Simulation summary

compound	symmetry	system	functional	remark	result
Ti6Al2C	P-3m1	-	r²SCAN	-	volume 15.4 Å³/atom
SiBr2Cl2	C2/c	-	HSE06	-	calculated band gap 5.79 eV
Y6C2N	C2/m, monoclinic	-	r²SCAN+D4	-	density 4.75 g/cm³; energy above competing phases 24 meV/atom; states at Fermi level 0.54 per eV per atom
Hf2NbC3	Pnma, orthorhombic	-	r²SCAN	-	surface energy of the lowest termination of the easiest face at the C-rich limit 1.67 J/m²; work function of the lowest termination of the easiest face at the C-rich limit 3.54 eV
Ca3Fe4V6O24	P-1	-	r²SCAN+U	-	shear modulus 37 GPa; Young's modulus 98 GPa
Li5GaGe2O8	Pc, monoclinic	-	r²SCAN	-	volume 10.5 Å³/atom
LiSbO2	C2/c, monoclinic	-	r²SCAN+D4	-	formation energy -1.72 eV/atom
AgTh4Se3	I4/mmm, tetragonal	-	r²SCAN+rVV10	-	bulk modulus 100 GPa
Pd7InSi2	I4/mmm, tetragonal	compare: mixture	RPBE against the same mixture relaxed again	-	energy in RPBE above the mixture of its competing phases 1 meV per atom
Sr24Hf3TcO32	Pm-3m, cubic	-	HSEsol	-	calculated band gap 3.48 eV
cubic YSn3	-	-	r²SCAN+rVV10	-	density 7.24 g/cm³; energy above competing phases 69 meV/atom; cohesive energy 4.14 eV/atom; states at Fermi level 0.60 per eV per atom
Fe2Co5Ga	Pbam, orthorhombic	(0 4 1)-oriented surface	r²SCAN	-	work function 4.88 eV
Ba7ScTa16O48	Cm, monoclinic	-	B3LYP	the magnetic order is undecided	largest atomic moment 0.16 μB; magnetisation 0.01 T
LaPtSbO6	P312	-	r²SCAN	-	formation energy -1.96 eV/atom
Mg14ZnAl	P-6m2, hexagonal	(10-11)-oriented surface	r²SCAN	-	surface energy 0.71 J/m2
AlVW2O8	P2/c, monoclinic	-	r²SCAN+U	-	density 7.63 g/cm³; energy above competing phases 38 meV/atom